With r2SCAN (VASP), we obtain for Pb on Au's site at the coherent twin boundary on (111) in Au in Fm-3m a relaxation volume (far from the fault) of 10.0 Å³.

Calculations on migration of the Rh interstitial in cubic ZrN in Fm-3m with DFT-r2SCAN yield a Bader charge of Rh (in the lowest state) of -1.32 e, a magnetic moment of Rh (in the lowest state) of 0 μB, a relaxation volume (in the lowest state) of 24.6 Å³, a shortest Rh-N distance (in the lowest state) of 1.97 Å and a shortest Rh-Zr distance (in the lowest state) of 2.40 Å.

Calculations on a vacancy of In next to interstitial H in InGaZnO4 in P2/m (with its cations ordered, on the In site with 6 O neighbours at a mean 2.19 Å, net spin 1 μB at charge -1 and 0 μB at charge -2) with HISS (remark: such values missed their lab check) yield an emission width at 0 K (electron capture at charge -1) of 0.53 eV.

Calculations on the complex formed by Mg on the Si site and Sc on the Si site in 4H-SiC (4H polytype, charge -1, Cs symmetry, local vibrational mode: the 2nd highest of 3, mostly of atoms other than the defect's Mg, in a phonon gap) with DFT-r2SCAN (remark: its lab check passed, but had no case like this; the ground state's spin is unsure) yield an isotope shift of the harmonic wavenumber (²⁶Mg in place of ²⁴Mg at the defect's Mg) of -0.7 cm-1.

Calculations on interstitial O near the interface of amorphous HfO2 on amorphous In3GaZn2O8 (0.8 Å into the amorphous HfO2 from interface 2, bonded to 3 Hf + 1 Zn at charge 0, bonded to 3 Hf + 1 Zn at charge -2) with DFT-HSE06 (remark: one site in one model; a metastable level; this method missed its lab check) yield a vertical level above valence band of amorphous In3GaZn2O8 (charge -1 to -2) of 3.16 eV, a relaxation energy after the vertical transition (charge -1 to -2) of 1.56 eV, a vertical level above valence band of amorphous In3GaZn2O8 (charge -2 to -1) of 0.48 eV, a relaxation energy after the vertical transition (charge -2 to -1) of 1.12 eV and a mass-weighted displacement ΔQ between the charge states (-1/-2) of 5.2 amu^½ Å.

With PBEsol on HSE06 geometries, we obtain for Mo on the Al site in α-Al2O3 (charge +1, spin 1, about C1 symmetry, nucleus: Al with 6 O at 1.85 to 1.98 Å, 3.55 Å from the atom with the most spin, mean of 2 alike) (remark: the isotropic part lacks core polarization) an isotropic ²⁷Al hyperfine coupling a of 7.05 MHz and an axial ²⁷Al hyperfine coupling b (A∥ = a + 2b) of 0.77 MHz.

Calculations on the aqueous cleavage of the Hf-N bond of Hf(NH2)3-NHHf(NH2)3 (a cluster model of a nitrogen-rich nitride of Hf) by HF2⁻ (alternative path (not the lowest found) with the incoming ligand adding to the metal first, 3 extra explicit waters, 1 M etchant) with ωB97M-V/C-PCM//B3LYP-D4 (remark: this method missed its lab check; the metal has fewer neighbors than in many solids, so may react far more easily than its film; the metal may hold too few waters; ωB97M-V's barriers on metals are below measured ones; forms with a further bridge, which can be much lower, were left out) yield a Gibbs energy barrier at 25 °C (largest rise from the reactants or any minimum reached first) of 69.0 kJ/mol.

With ωB97X-D3(BJ), we obtain for the transition state of the gas-phase oxidative addition Ir(CH2CHCH2)(CO)2 + HI → IrH(CH2CHCH2)I(CO)2 (singlet path) a magnitude of the imaginary frequency of 74 cm-1 and a total Hirshfeld charge on the first reactant's atoms of 0.10 e.

With LAK on r2SCAN geometries, we obtain for InGaZnO4:Sb (R3m, 25% substitution on the Ga site, [Sb] = 3.1×10²¹ cm⁻³) (Ga and Zn on separate crystal planes, periodically arranged neutral dopants, cell fixed to the undoped r2SCAN one, site point group m, spin-orbit interaction omitted) (remark: not checked against measurements; other states lie between the host-like edges) a theoretical change in the band gap on doping (between the host-like band edges) of 0.940 eV.

With optB88-vdW//rev-vdW-DF2, we obtain for the reaction Ti(CH3)Cl3* → TiCl3* + CH3* on Si-terminated C54-TiSi2(111) precovered with 8.8 CH3 per nm² (in-plane cell area 1.36 nm²) (remark: the same calculation in rev-vdW-DF2 missed its lab check on clean surfaces' barriers; the surface itself rearranges; an adsorbed state may be short-lived; it may split as it lands; the layer rearranges into a higher form than its reference, and a lower one may exist; may include a further rebuilding of the surface; only an estimate, as no saddle converged) an activation barrier from the adsorbed reactant of 2.46 eV.

With LAK on r2SCAN geometries, we obtain for an O atom (bonded to 3 Ga; 2.59 Å from the defect) at an O vacancy holding one H (charge -1; as H on metal; the missing O was bonded to 3 Ga; nearest metals Ga at 1.5 Å, Ga at 1.8 Å, Ga at 2.2 Å, Ga at 3.3 Å and Ga at 3.4 Å) in Ga2O3 in the amorphous state (remark: such values missed their lab check; a learned potential made the glass; metals trap two of the electrons) a quadrupole coupling C_Q of ¹⁷O of 5.41 MHz.

Calculations on an O atom (neighbours Zn at 1.94 Å (which has 4 O), Zn at 1.98 Å (4 O), Zn at 2.00 Å (4 O), In at 2.16 Å (6 O)) in amorphous In-Zn oxide (In:Zn = 1:2) (defect-free, quenched sample 3, 1 eV broadening, energy scale calibrated to ZnO's measured peak) with LAK with a full core hole on r2SCAN geometries (remark: such values missed their lab check; a learned potential made the glass) yield an onset of the O K-edge absorption (where the cross-section reaches 0.25 Mb) of 532.22 eV, a centroid of the O K-edge absorption (over 528 to 548 eV) of 538.69 eV, a peak energy of the O K-edge absorption (1st of 3 peaks) of 534.1 eV, a peak energy of the O K-edge absorption (2nd of 3 peaks) of 537.5 eV and a peak energy of the O K-edge absorption (3rd of 3 peaks) of 545.5 eV.

Calculations on the reaction H2* + I* → HI* + H* on Al-terminated Al3Ta(110) precovered with 6.5 I per nm² (in-plane cell area 1.4 nm²) with r2SCAN+rVV10//rev-vdW-DF2 (remark: the same calculation in rev-vdW-DF2 missed its lab check on clean surfaces' barriers; the layer has a lower arrangement that the search missed; the layer rearranges into a higher form than its reference, and a lower one may exist; only an estimate, as no saddle converged) yield an energy of the transition state less that on the clean surface, both relative to the gas of 0.95 eV.

Calculations on the complex formed by Fe on the Ga site and Zn on the Ga site in alpha-GaN (charge 0, spin 2, about C1 symmetry, nucleus: Ga with 4 N at 1.94 to 1.96 Å, 3.2 Å from the atom with the most spin) with DFT-HSE06 (remark: the isotropic part lacks core polarization) yield an isotropic ⁶⁹Ga hyperfine coupling a of 23.0 MHz and an axial ⁶⁹Ga hyperfine coupling b (A∥ = a + 2b) of 1.75 MHz.

Calculations on B on the O site in bixbyite In2O3 (defect charge +5, off-center B resembling an interstitial next to a vacancy, scattering by free carriers excluded, 1e20 defects per cm³, at 300 K within the RTA) with HSE06 (partly with r2SCAN force constants) + T-matrix and Boltzmann transport (remark: the same calculation in r2SCAN missed its lab check on dopants that give free carriers; the defect's scattering is probably a little low) yield a phonon frequency (below which 50% of the heat is carried) of 1.2 THz and a phonon mean free path (below which 50% of the heat is carried) of 160 nm.

With r2SCAN+rVV10//rev-vdW-DF2, we obtain for the reaction ScBr* + H* → Sc* + HBr* on Sc/Si-terminated ScSi(010) (axes c < a < b) (remark: the same calculation in rev-vdW-DF2 missed its lab check; the path's real top is probably higher; a lower minimum lies just before the saddle; only an estimate, as no saddle converged; the top lies below the separated reactants or products) an activation barrier from the separately adsorbed reactants of 3.40 eV.